Simulation summary

Ca3CuZn (C2/m) was studied in DFT (r2SCAN), where its reflectivity for light of wavelength 450 nm equals 55 %, its reflectivity for light of wavelength 550 nm equals 71 %, its reflectivity for light of wavelength 633 nm equals 77 % and its reflectivity for light of wavelength 650 nm equals 78 %.
Within DFT (r2SCAN), La2RhGe (Amm2) is found to have a bare intraband plasma frequency ħω_p of 3.11 eV, a smallest principal value of unscreened ħω_p of 2.15 eV, a lowest-energy plasmon of 12.60 eV, an α_s (opaque sample) of 45 %, a luminous transmittance of a 10 nm thick film of 24 % and a hyperbolic spectral bandwidth Δ(ħω) of 0.00 eV.